Computed values

a Ga3Ba2Si(11-20) slab (P-6m2) (d_slab = 4.3 Å) was studied in r²SCAN+SOC, where its density of states within about 0.2 eV of the Fermi level equals 0.721 states/eV per atom.
InRu3Nb2 (P4/mmm) was studied in DFT (PBEsol), where its density of states within about 0.2 eV of the Fermi level equals 0.787 states/eV per atom.
Within HSE12s, a MoTiSi(10-10) slab (P-62m) (d_slab = 5.9 Å) is found to have a density of states within about 0.2 eV of the Fermi level of 0.626 states/eV per atom.
Within optB88-vdW, a (001)-oriented film of Ru6WTi5 (thickness ≈ 13 Å, indexed as {110} in the underlying cubic cell) is found to have a density of states within about 0.2 eV of the Fermi level of 0.649 states/eV per atom.
The (11-20) surface of Mg4Pt2InAl (P-6m2) (9.0 Å film) was studied in HSEsol, where its density of states within about 0.2 eV of the Fermi level equals 0.356 states/eV per atom.
The (100) surface of Hf4RuRh3 (I4/mmm) (11.3 Å film) was studied in DFT-LDA, where its density of states within about 0.2 eV of the Fermi level equals 0.611 states/eV per atom.
Within r2SCAN meta-GGA, a GaAgMgCa(110) slab (F-43m) (d_slab = 4.9 Å) is found to have a density of states within about 0.2 eV of the Fermi level of 0.422 states/eV per atom.
A (001)-oriented film of Zr3Se4 (~12 Å thick) was studied in DFT (PBEsol), where its density of states within about 0.2 eV of the Fermi level equals 0.400 states/eV per atom.
A (10-10)-oriented film of AlAu5 (film thickness ca. 13 Å, Miller–Bravais indices {11-20} in the underlying hexagonal lattice) was studied in DFT (PBEsol), where its density of states within about 0.2 eV of the Fermi level equals 0.336 states/eV per atom.
Within DFT (PBEsol), the (10-10) surface of HfAgZn (P-62m) (20.1 Å film) is found to have a density of states within about 0.2 eV of the Fermi level of 0.675 states/eV per atom.
TiBiSe2 (P-6m2) was studied in HSE06 hybrid DFT, where its density of states within about 0.2 eV of the Fermi level equals 0.207 states/eV per atom and its largest spin moment on one atom equals 0.759 μB.
The (100) surface of Au3Ag7 (C2/m) (7.9 Å film) was studied in HSE12s, where its density of states within about 0.2 eV of the Fermi level equals 0.259 states/eV per atom.
AlAu2Hf (P63/mmc) was studied in HISS, where its density of states within about 0.2 eV of the Fermi level equals 0.329 states/eV per atom.
Within HSE06 hybrid DFT, a Ni5As(110) slab (C2/m) (d_slab = 12.2 Å) is found to have a density of states within about 0.2 eV of the Fermi level of 0.570 states/eV per atom.
a Ti2TaC3(10-10) slab (P-3m1) (d_slab = 10.7 Å) was studied in HSE06 hybrid DFT, where its density of states within about 0.2 eV of the Fermi level equals 0.173 states/eV per atom.
Within mBEEF, a PtTe(101) slab (P42/mmc) (d_slab = 6.8 Å) is found to have a density of states within about 0.2 eV of the Fermi level of 0.572 states/eV per atom.